Computed values

| Crystal | Space group | System | Functional | Computed largest energy gap near the Fermi level [eV] | Computed HOMO-LUMO energy gap ΔEHL [eV] |
|---|---|---|---|---|---|
| InAl2As3 | Pmn21 | Ga substituting for In, 1 in 4 | HSE06 | 1.769 | 1.769 |